DFT results

Compound; Case; Functional; Remark; Result
sinoite (disilicon dinitride oxide); O vacancy neighboring a C atom occupying a N lattice site, global-minimum configuration found for each charge state; DD-r2SCAN; not checked against measurements; "(0/-1) acceptor level above the valence band 3.67 eV; ∂(ε(0/-1) − E_VBM)/∂P 17 meV/GPa; pressure coefficient of E_C − ε(0/-1) 46 meV/GPa"
cassiterite (tin(IV) oxide); Fe atom occupying a Sn lattice site, M_tot = 4 μ_B at q = 0, M_tot = 5 μ_B at q = -1; DD-r2SCAN; -; "(0/-1) acceptor level above the valence band 1.14 eV; (0/-1) acceptor level below the conduction band 2.85 eV"